Computed values

* BaGa2Te4 (space group Cccm): r2SCAN+rVV10 field gradient Vzz (Ba) 3.70 ×10²¹ V/m², field gradient's asymmetry (Ba) 0.35, quadrupole coupling size (Ba) 21.1 MHz, highest NQR line (Ba) 10.8 MHz, field gradient Vzz (Ga) -0.73 ×10²¹ V/m², field gradient's asymmetry (Ga) 0.36
* MoRu5Ga4 (space group P4/mmm): DFT (r2SCAN) nearest neighbours (Ru–Ga) 2.56 Å, nearest neighbours (Mo–Ru) 2.65 Å